{"formula": "C", "sg": "Fd-3m", "case": "in shear on (111) along [-1-12], other stresses relaxed", "xc": "r2SCAN", "Cauchy shear stress τ under 21% shear deformation [GPa]": 115.5, "Cauchy shear stress τ under 24.5% shear deformation [GPa]": 130.7, "Cauchy shear stress τ under 26.2% shear deformation [GPa]": 135.4, "Cauchy shear stress τ under 27.1% shear deformation [GPa]": 137.6, "Cauchy shear stress τ under 27.6% shear deformation [GPa]": 138.2}
{"formula": "AlN", "sg": "P63mc", "case": "ordered alloy with Sc on 1 of 2 Al sites, wurtzite structure, neutral AlScN2 cell of symmetry P3m1, Sc fills whole (0001) planes, in shear on (10-10) along [-12-10], other stresses relaxed", "xc": "RPBE", "Cauchy shear stress τ under 21% shear deformation [GPa]": 7.97}
{"formula": "Si (silicon)", "sg": "#227", "case": "ordered alloy formed by replacing 1 out of every 32 Si atoms with B, electrically neutral I-43m cell of Si31B, shear loading along [11-2] on (111), fully relaxed apart from the imposed shear", "xc": "RPBE", "Cauchy shear stress τ under 1.4% shear deformation [GPa]": 0.67, "Cauchy shear stress τ under 3.5% shear deformation [GPa]": 1.68, "Cauchy shear stress τ under 7% shear deformation [GPa]": 3.28, "Cauchy shear stress τ under 10.5% shear deformation [GPa]": 4.73, "Cauchy shear stress τ under 14% shear deformation [GPa]": 6.00, "Cauchy shear stress τ under 17.5% shear deformation [GPa]": 6.90}
{"formula": "Ru (ruthenium)", "sg": "#194", "case": "(0001)[1-100] shear test under a steady hydrostatic tensile preload of 2 GPa, otherwise free to deform, stress and strain zeroed after preloading", "xc": "r2SCAN", "Cauchy shear stress τ under 1.4% shear deformation [GPa]": 2.72, "Cauchy shear stress τ under 3.5% shear deformation [GPa]": 6.72, "Cauchy shear stress τ under 7% shear deformation [GPa]": 12.7, "Cauchy shear stress τ under 10.5% shear deformation [GPa]": 16.5, "Cauchy shear stress τ under 12.2% shear deformation [GPa]": 17.4, "Cauchy shear stress τ under 14% shear deformation [GPa]": 17.2}
{"formula": "BaTiO3 (barium titanate)", "sg": "#99", "case": "tetragonal perovskite structure, in shear on (010) along [001], other stresses relaxed", "xc": "r2SCAN", "remark": "in r2SCAN the structure is unstable, or nearly so, even before it's strained", "Cauchy shear stress τ under 1.4% shear deformation [GPa]": 0.85, "Cauchy shear stress τ under 1.92% shear deformation [GPa]": 1.41, "Cauchy shear stress τ under 2.4% shear deformation [GPa]": 1.96, "Cauchy shear stress τ under 3.5% shear deformation [GPa]": 3.03, "Cauchy shear stress τ under 7% shear deformation [GPa]": 6.27, "Cauchy shear stress τ under 10.5% shear deformation [GPa]": 8.75}
{"formula": "SiC", "sg": "P63mc", "case": "4H polytype, in shear on (11-20) along [0001], other stresses relaxed", "xc": "PBEsol", "remark": "past the first instability in r2SCAN", "Cauchy shear stress τ under 35% shear deformation [GPa]": 37.9}
{"formula": "Al (aluminum)", "sg": "#225", "case": "under (001)[110] shear, all other stress components relaxed", "xc": "r2SCAN", "Cauchy shear stress τ under 1.4% shear deformation [GPa]": 0.67, "Cauchy shear stress τ under 3.5% shear deformation [GPa]": 1.65, "Cauchy shear stress τ under 7% shear deformation [GPa]": 3.23, "Cauchy shear stress τ under 10.5% shear deformation [GPa]": 4.69, "Cauchy shear stress τ under 14% shear deformation [GPa]": 5.78, "Cauchy shear stress τ under 17.5% shear deformation [GPa]": 6.57}
{"formula": "Ta (tantalum)", "sg": "#229", "case": "relaxed (112)[-1-11] shear, constant hydrostatic P = 4 GPa, stress and strain measured from the pressurized state", "xc": "RPBE", "Cauchy shear stress τ under 1.4% shear deformation [GPa]": 0.79, "Cauchy shear stress τ under 3.5% shear deformation [GPa]": 1.98, "Cauchy shear stress τ under 7% shear deformation [GPa]": 3.81, "Cauchy shear stress τ under 10.5% shear deformation [GPa]": 5.23, "Cauchy shear stress τ under 14% shear deformation [GPa]": 5.95}
{"formula": "Nb (niobium)", "sg": "#229", "case": "under (123)[-1-11] shear, all other stress components relaxed", "xc": "PBEsol", "Cauchy shear stress τ under 14% shear deformation [GPa]": 5.59, "Cauchy shear stress τ under 17.5% shear deformation [GPa]": 6.71, "Cauchy shear stress τ under 19.2% shear deformation [GPa]": 7.01, "Cauchy shear stress τ under 21% shear deformation [GPa]": 7.09, "Cauchy shear stress τ under 22.8% shear deformation [GPa]": 6.89, "Cauchy shear stress τ under 24.5% shear deformation [GPa]": 6.36}
{"formula": "Mo", "sg": "Im-3m", "case": "in shear on (123) along [-1-11], other stresses relaxed", "xc": "r2SCAN", "Cauchy shear stress τ under 1.4% shear deformation [GPa]": 1.89, "Cauchy shear stress τ under 3.5% shear deformation [GPa]": 4.80, "Cauchy shear stress τ under 7% shear deformation [GPa]": 9.28, "Cauchy shear stress τ under 10.5% shear deformation [GPa]": 13.0, "Cauchy shear stress τ under 14% shear deformation [GPa]": 15.5, "Cauchy shear stress τ under 17.5% shear deformation [GPa]": 16.4}
{"formula": "ZrB2 (zirconium diboride)", "sg": "#191", "case": "AlB2-type crystal, [-12-10] shear loading on (10-11), cell otherwise free to relax", "xc": "r2SCAN", "Cauchy shear stress τ under 1.4% shear deformation [GPa]": 3.62, "Cauchy shear stress τ under 3.5% shear deformation [GPa]": 9.01, "Cauchy shear stress τ under 7% shear deformation [GPa]": 17.7, "Cauchy shear stress τ under 10.5% shear deformation [GPa]": 25.7, "Cauchy shear stress τ under 14% shear deformation [GPa]": 32.5, "Cauchy shear stress τ under 17.5% shear deformation [GPa]": 38.1}
{"formula": "RuAl (ruthenium aluminide)", "sg": "#221", "case": "under (112)[-1-11] shear, all other stress components relaxed", "xc": "RPBE", "remark": "past the first instability in r2SCAN", "Cauchy shear stress τ under 22.5% shear deformation [GPa]": 14.8, "Cauchy shear stress τ under 24.5% shear deformation [GPa]": 14.4, "Cauchy shear stress τ under 28% shear deformation [GPa]": 12.5}